Computed values

The (100) surface of HfO₂ (hafnia) (P4₂/nmc) (8.9 Å slab) was studied in r²SCAN, where its valence band maximum below the vacuum level equals 5.29 eV.
The (100) surface of beta-gallium(III) oxide (17.9 Å slab) was studied in PBEsol, where its valence band maximum below the vacuum level equals 7.07 eV.
The (11-20) surface of LiZnSb (lithium zinc antimonide) (P6₃mc) (6.5 Å slab) was studied in PBEsol, where its valence band maximum below the vacuum level equals 4.44 eV.
Within PBE+D3(BJ), a (11-20) film of GaAl₂Sb₃ (~9 Å slab cut parallel to {110} of the cubic parent structure, with P occupying the outermost Sb sites) is found to have a valence band maximum below the vacuum level of 4.91 eV.
The (110) surface of KBiS₂ (potassium bismuth sulfide) (P4/mmm) (11.8 Å slab) was studied in PBE, where its valence band maximum below the vacuum level equals 4.26 eV.
Within PBE, the (010) surface of Ge₅Si (Imm2) (H-passivated thin film, t = 6.1 Å) is found to have a valence band maximum below the vacuum level of 4.75 eV.
The (110) surface of C (Fd-3m) (5.0 Å film, hydrogen-capped) was studied in HSE06@PBE, where its valence band maximum below the vacuum level equals 4.10 eV.
Within HSE06@PBE, a sheet of HfZrS₃Se (Cm) (1L) is found to have a valence band maximum below the vacuum level of 6.50 eV.
Within PBE, the (010) surface of Mg₂CdZnO₄ (Cm) (6.7 Å slab) is found to have a valence band maximum below the vacuum level of 5.73 eV.
The (10-10) surface of AlGa5N6 (P31m) (9.6 Å film) was studied in PBE, where its valence band maximum below the vacuum level equals 5.89 eV.
Within r2SCAN+D3(BJ), the (110) surface of CsTlClI (P4mm) (10.3 Å slab) is found to have a valence band maximum below the vacuum level of 5.18 eV.
The (11-20) surface of MgCd₃S₂Te₂ (R3m) (4.3 Å slab) was studied in r²SCAN, where its valence band maximum below the vacuum level equals 6.00 eV.
A (001) film of LiBr (lithium bromide) (slab thickness of about 14 Å) was studied in PBE+D3(BJ), where its valence band maximum below the vacuum level equals 6.56 eV.
The (010) surface of Ga₅P₄As (Cm) (3.9 Å slab) was studied in PBE0@PBE, where its valence band maximum below the vacuum level equals 6.31 eV.
The (010) surface of In₂Ga₂AlAs₅ (Cm) (6.1 Å slab) was studied in LDA, where its valence band maximum below the vacuum level equals 5.24 eV.
The (100) surface of CdHgS₂ (Pca2₁) (3.6 Å slab) was studied in PBE, where its valence band maximum below the vacuum level equals 5.55 eV.
Within PBE+D3, the (010) surface of Ag₂O₃ (silver(III) oxide) (Fdd2) (12.9 Å slab) is found to have a valence band maximum below the vacuum level of 6.93 eV.
The (11-20) surface of Pb₂SSe (P3m1) (5.0 Å slab) was studied in PBEsol, where its valence band maximum below the vacuum level equals 4.54 eV.
Within PBEsol, a sheet of HfPt₃S₃Se₅ (remark: doubtful) is found to have a valence band maximum below the vacuum level of 5.25 eV.
Within HSE06, the (11-20) surface of CdHgSSe (P3m1) (6.3 Å slab) is found to have a valence band maximum below the vacuum level of 6.26 eV.
The (001) surface of Co₂SbAsS₂ (P2₁) (5.7 Å slab) was studied in PBE, where its valence band maximum below the vacuum level equals 4.51 eV.
The (10-10) surface of Mg₂CdZn₃O₆ (P31m) (9.9 Å slab) was studied in PBEsol, where its valence band maximum below the vacuum level equals 5.78 eV.
Within LDA, the (11-20) surface of Zn2SSe (P3m1) (7.8 Å film) is found to have a valence band maximum below the vacuum level of 6.20 eV.
Within PBEsol, the (110) surface of cubic boron nitride (9.0 Å slab) is found to have a valence band maximum below the vacuum level of 6.68 eV.
The (11-20) surface of InGaAlP3 (P3m1) (4.0 Å film) was studied in PBEsol, where its valence band maximum below the vacuum level equals 5.70 eV.
A (110) film of SrS (strontium sulfide) (slab thickness of about 8 Å) was studied in PBE, where its valence band maximum below the vacuum level equals 4.18 eV.
Within revPBE+D3(BJ), the (101) surface of CaCdF4 (P4/mmm) (6.4 Å film) is found to have a valence band maximum below the vacuum level of 7.93 eV.
Within r²SCAN, the (10-10) surface of 2H-aluminum phosphide (13.4 Å slab) is found to have a valence band maximum below the vacuum level of 5.90 eV.
A sheet of In₈Te₄SeS₃ was studied in PBE+D3(BJ) (remark: doubtful), where its valence band maximum below the vacuum level equals 4.91 eV.
The (11-20) surface of GaAlO₃ (R3c) (7.3 Å slab) was studied in PBE+D3(BJ), where its valence band maximum below the vacuum level equals 6.96 eV.
The (10-10) surface of ZrSiC2 (P63mc) (5.7 Å film) was studied in PBE, where its valence band maximum below the vacuum level equals 2.71 eV.
Within LDA, a sheet of GeBi₂S₂Te₂ (remark: doubtful) is found to have a valence band maximum below the vacuum level of 5.51 eV.